Simulation summary

1. BaCaLa2Rh (space group P2/m, monoclinic): BEEF-vdW density of states within about 0.4 eV of the Fermi level 1.155 states/eV per atom
2. AuAg12Sn3 (space group Amm2, orthorhombic): r²SCAN+SOC density of states within about 0.4 eV of the Fermi level 0.279 states/eV per atom